According to HSE06+D3, In2BaO4 (R-3m) has an arithmetic mean of the Voigt and Reuss shear moduli of 30.13 GPa, a Young's modulus E in the Hill approximation of 82.06 GPa, an elastic modulus C11 of 113.3 GPa, an elastic modulus C12 of 74.38 GPa, an elastic modulus C13 of 87.75 GPa and an elastic modulus C33 of 212.2 GPa.